HSE06 gives CrGeO4 (space group I41md) a computed band gap of 1.11 eV.